With RPBE, we obtain for bcc nickel (remark: doubtful: it includes the strain energy of another functional's geometry) an energy relative to fcc of 96.13 meV atom⁻¹.
With PET-OMat-S (machine-learned potential), we obtain for hcp calcium metal [P6<sub>3</sub>/mmc, No. 194] (initial structure: hcp) an energy relative to fcc of 9.20 meV atom⁻¹.